First-principles data

Compound  Space group  System  Functional  Remark  Electron effective mass m* [m0]
MgCd2SeTe2  Cm  -  r2SCAN-L  -  0.14
SrHgF4  P4/mmm  superlattice with a 1 + 1 repeat  HLE17  -  0.70
SrCO3  R3m  -  DFT (r2SCAN)  -  0.88
ZrGeO4  Cmmm  -  GAM  -  0.37
BaPbZnO2Br2  Cm  -  DFT-PBEsol  -  0.84
Sc2H2IBr3  P3m1  -  TASK  doubtful  5.30
CsAuH2  R-3m  -  DFT (r2SCAN)  doubtful: it relaxed to a cell whose proportions differ from the given one's by over 8%  0.57
Rb3SeO4H  P-43m  -  DFT-PBEsol  doubtful: two programs disagree under PBEsol  1.09
SnPb4Se4Te  R3m  -  r2SCAN+rVV10  -  0.13
Cd3HgS2Te2  R3m  -  hybrid DFT (HSE06)  -  0.09
Pb2MgSSe2  Imm2  -  DFT-PBEsol  -  0.20
HfPtSi  F-43m  -  TASK  -  1.00
B4P2AsSb  R3m  -  DFT (r2SCAN)  -  0.31
AcScWO6  P312  -  mTASK  doubtful  3.36
Al2TaNbO8  Imm2  -  DFT-PBEsol  -  1.41
LuTaN2O  Fmm2  -  DFT (r2SCAN)  -  0.52